r²SCAN+rVV10 gives the reaction Mo(CO)3(cht·H)* + H2 → MoH(CO)3(cht·H)* + H* (with that H on an atom that held the fragment) on amorphous TiO2 with 4.1 OH per nm², carrying the product of O-H* + Mo(cht)(CO)3 → O-Mo(CO)3(cht·H)* (1.46 nm² cell) (remark: one patch of a glass that a learned potential made) a H-O distance at the transition state (a bond that the reaction forms) of 1.32 Å, a Mo-H distance at the transition state (a bond that the reaction forms) of 1.91 Å, a H-H distance at the transition state (a bond that the reaction breaks) of 0.96 Å and a lower bound on the transition state's imaginary frequency of 949 cm-1.

r²SCAN+rVV10 predicts that the reaction C6H15OSi* + H2 → C6H16OSi + H* at a full inhibitor layer of butyl(dimethylamino)dimethylsilane (bound by SiMe2(nBu)(NMe2) + H* → SiC6H15* + C2H7N; 2.7 per nm²) on a-Al2O3 with an OH site density of 7.2 sites/nm² (1.11 nm² cell) (remark: one patch of a glass that a learned potential made; the slab has a lower form) has a H-O distance at the transition state (a bond that the reaction forms) of 1.08 Å, a H-Al distance at the transition state (a bond that the reaction forms) of 1.79 Å, a H-H distance at the transition state (a bond that the reaction breaks) of 1.25 Å, a O-Al distance at the transition state (a bond that the reaction breaks) of 2.02 Å, a lower bound on the transition state's imaginary frequency of 281 cm-1 and a zero-point correction to the transition-state energy (relative to the separated reactants) of 0.14 eV.

r²SCAN+rVV10 gives the reaction C8H18O3P* + H2 → OctPO3H2 + H* at a full inhibitor layer of octylphosphonic acid (bound by OctPO3H2 + OH* → PC8H18O3* + H2O; 4.1 per nm²) on amorphous SiO2 with 4.1 OH per nm² (1.45 nm² cell) (remark: one patch of a glass that a learned potential made; the reference surface relaxed to a lower form; the slab has a lower form) a H-O distance at the transition state (a bond that the reaction forms) of 1.39 Å, a H-Si distance at the transition state (a bond that the reaction forms) of 1.71 Å, a H-H distance at the transition state (a bond that the reaction breaks) of 0.90 Å, a O-Si distance at the transition state (a bond that the reaction breaks) of 2.43 Å, a lower bound on the transition state's imaginary frequency of 693 cm-1 and a zero-point correction to the transition-state energy (relative to the separated reactants) of 0.13 eV.